Simulation summary

- diamond (C), Y substitutional (YC): DFT-r2SCAN Bader charge of the Y atom in charge state +2 1.65 e, Bader charge of the Y atom in charge state +1 1.63 e, Bader charge of the Y atom in charge state 0 1.60 e, Bader charge of the Y atom in charge state -1 1.55 e
- 3R-MoS2 in R3m, Y on Mo's site: r2SCAN+rVV10 Bader charge of the Y atom in charge state -1 1.76 e, Bader charge of the Y atom in charge state -2 1.73 e, Bader charge of the Y atom in charge state -3 1.70 e
- cubic SrTiO3, Y at the Ti position (YTi): DFT-r2SCAN Bader charge of the Y atom in charge state -1 2.16 e